DFT (PBEsol) run on Ba₂MgUO₆ (space group Fm3̄m, cubic), N_O, 1 in 18 finished: net spin magnetization integrated over the cell = 1 Bohr magnetons, maximum local spin moment = 0.300 Bohr magnetons
hybrid DFT (HSE06) run on YInO3 (space group Pnma), Hg substituting for In, 1 in 8 finished: unit-cell edge length a = 5.763 Å, b-axis length = 8.299 Å, unit-cell parameter c = 5.460 Å, ⟨d_NN⟩ (dopant site, 6-fold coordination) = 2.255 Å, lattice volume change on a per-atom basis = 1.353 %
DFT (PBEsol) run on ordered Sn₀.₅Si₃Ge₁.₅C₂ (space group Cm, monoclinic) finished: average DOS within approximately ±0.4 eV of the Fermi level = 0.173 states/eV per atom
SevenNet-0 (machine-learned potential) run on 6R-TaS₂, Pt_Ta (site 1 of 2), 1 in 8 (remark: doubtful: it includes the strain energy of another functional's geometry) finished: substitution energy E_sub = 2.23 eV
DFT (r2SCAN) run on Pb3SnSe3Te (space group Amm2), neutral Te-on-Se antisite (next to 5 Pb and 1 Sn), 32-atom cell, from the pure elements finished: ΔE_f = 0.28 eV
hybrid DFT (HSE06) run on CuInGa₃ (0 1 0) (space group P2₁/m, monoclinic), 3.9 Å film (remark: doubtful: it includes the strain energy of another functional's geometry) finished: specific surface energy = 0.65 J/m^2
hybrid DFT (HSE06) run on RbKS (0 1 0) (space group Pnma, orthorhombic), 9.9 Å film finished: average nearest-neighbor distance = 3.113 Å, distance between the top and bottom atomic planes of the slab = 8.137 Å, closest atom–atom distance = 3.018 Å
AM05 run on BaNiRuGe2 (space group I-4m2), neutral Ru-on-Ni antisite, 25-atom cell finished: average DOS within approximately ±0.4 eV of the Fermi level = 0.427 states/eV per atom
DFT (r2SCAN) run on NaCuF₃ (0 0 1) (space group Pnma, orthorhombic), 5.4 Å film finished: ionization potential = 6.55 eV
HISS run on In3NP2 (space group Cmc21), (110) surface, 7.7 Å film finished: ionization potential = 6.05 eV
hybrid DFT (HSE06) run on Ba2PdCuAl6 (space group R-3m), neutral Cu vacancy, 40-atom cell, from the pure elements (remark: doubtful: it includes the strain energy of another functional's geometry) finished: ΔE_f = 1.80 eV
hybrid DFT (HSE06) run on RuCoGa₂ (1 1 0) (space group Fm3̄m, cubic), 6.2 Å film (remark: doubtful) finished: net magnetization = 0.33 μ_B/atom
hybrid DFT (HSE06) run on Ag₂SO₃ (space group P2₁/c, monoclinic) finished: calculated widest band gap in the vicinity of the Fermi level = 3.758 eV, calculated energy of the lowest unoccupied state relative to the highest occupied state = 3.758 eV [expt.: optical gap = 3.31 eV (powder, UV-vis diffuse reflectance)]
hybrid DFT (HSE06) run on CuZn₂WO₆ (space group P1, triclinic), v_O⁰ (site 5 of 6), 30-atom cell finished: net spin magnetization integrated over the cell = 1 Bohr magnetons, maximum local spin moment = 0.751 Bohr magnetons
DFT (r2SCAN) run on Sr₂TiOsO₆ (space group Fm3̄m, cubic), v_Os⁰, 40-atom cell finished: average DOS within approximately ±0.4 eV of the Fermi level = 0.457 states/eV per atom
WC run on La6Sn2NO (space group Fm-3m), P substituting for N, 1 in 4 finished: average DOS within approximately ±0.4 eV of the Fermi level = 0.778 states/eV per atom